First-principles data

r²SCAN+rVV10 gives K2BeSnSe4 [I-42m] a bulk modulus B_0 of 30 GPa. r2SCAN meta-GGA predicts that the magnesium titanium oxide Mg22Ti6O27 [P2/m] has a bulk modulus B_0 of 174 GPa. r2SCAN meta-GGA predicts that intermetallic Mg2Pd2Al [I4/mmm] has a bulk modulus B_0 of 83 GPa. r2SCAN meta-GGA predicts that NiSi2 [Fm-3m] has a bulk modulus B_0 of 163 GPa.